| Formula | Space group | Theory | Result |
|---|---|---|---|
| ScZr2Ni3Al3 | Amm2 | r2SCAN | ωp 3.46 eV; root mean square (RMS) electron velocity on the Fermi surface 3.91 ×10⁵ m/s; resistivity–mean free path product (ρλ) 16.9 ×10⁻¹⁶ Ω m²; smallest principal plasma frequency 2.17 eV; max. plasma freq. 5.13 eV; ρ0λ along the best axis 8.38 ×10⁻¹⁶ Ω m² |
| Tl₂CaFe₃F₁₂ | C2/m, #12 | r2SCAN+U | calculated smallest direct band-gap energy Eg,dir 0.77 eV; calculated Eg^SOC 0.77 eV |
| MnPd₇ | Cmmm, #65 | r2SCAN | electronic DOS at the Fermi energy 0.88 per eV per atom |
| ordered HfSb₀.₂₅As₀.₅P₀.₂₅ | P6̄m2, #187 | r2SCAN | elastic modulus c11 189 GPa; elastic modulus c12 90.7 GPa; elastic modulus c13 103 GPa; elastic modulus c33 216 GPa; elastic modulus c44 119 GPa |
| Ti₂IrAuAl₂ | P6̄m2, #187 | r2SCAN | total magnetic moment per atom 0.00 μB per atom |
| YScMg2 | Fm-3m | r2SCAN | intensity reflection coefficient at 450 nm 58 %; intensity reflection coefficient at 550 nm 49 %; intensity reflection coefficient at 633 nm 55 %; intensity reflection coefficient at 650 nm 56 % |
| Sc₂O(TeO₃)₂ | C2/c, #15 | r2SCAN | rate of change of the band gap with pressure -10.0 meV/GPa; calculated change in band gap per unit volumetric strain 0.67 eV; calculated volume deformation potential of the minimum direct band gap 0.22 eV; bulk modulus (K) 67.1 GPa |
| Sc₄Pt₂Al | R3̄m, #166 | r2SCAN | λ at the reflectance dip 510 nm; minimum reflectance of the dip 35 % |
| Sc₂MgRh₅B₂ | P4/mbm, #127 | r2SCAN | ⟨q_Bader⟩(Sc) 1.64 e; ⟨q_Bader⟩(Mg) 1.57 e; ⟨q_Bader⟩(Rh) -0.94 e; ⟨q_Bader⟩(B) -0.07 e |
| SrPdCuSb2 | P4/nmm | r2SCAN | spectral width of the indefinite-permittivity range 0.00 eV; ⟨ε2^inter⟩ (800–2500 nm) 34 |
| CaPt₆B₃ | Cm, #8 | r2SCAN | main component Vzz of the EFG tensor at Ca 1.74 ×10²¹ V/m²; Ca quadrupolar asymmetry parameter ηQ 0.47; magnitude of the Ca quadrupole coupling constant 1.71 MHz; highest Ca NQR frequency 0.359 MHz |
| Ho₂S₃ (holmium sesquisulfide) | P2₁/m, #11 | r2SCAN | elastic modulus c11 140 GPa; elastic modulus c12 44.2 GPa; elastic modulus c13 58.4 GPa; elastic modulus c22 126 GPa; elastic modulus c23 45.5 GPa; elastic modulus c33 111 GPa |